Calculated properties

| Formula | Space group | Case | Method | Remark | Density of electronic states g(E) within roughly 0.2 eV on either side of the Fermi level [states/eV per atom] |
|---|---|---|---|---|---|
| Pt$_3$Zn$_7$ | Amm2 | - | DFT (PBEsol) | - | 0.258 |
| Cd$_3$SbCl$_3$ | Pm$\bar{3}$m | - | sX-LDA | - | 0.032 |
| In$_7$Te | Fm$\bar{3}$m | +1.6% strain along [111], no Poisson relaxation | DFT-LDA | doubtful: the k-mesh, or the interpolation on it, may be too coarse | 0.385 |
| RhRu$_7$ | Fm$\bar{3}$m | using the RhCo$_7$ cell parameters | PBEsol+SOC | - | 0.732 |